First-principles data

According to GGA-PBEsol, a cluster of 4 niobium atoms on a silanized, (101)-oriented α-cristobalite SiO2 substrate with 2.4 trimethylsilyloxy and 2.4 OH groups per square nanometre (non-reacted adsorption configuration) (remark: the same calculation in r2SCAN+rVV10 missed its lab check; may include a change of the surface itself; an atom lies within the surface; the two forms lie at unlike depths, so it's no preference of shape; rests on an intact structure that is metastable against reacting with the surface) has a flat-lying to heaped or upright conversion energy of 0.02 eV.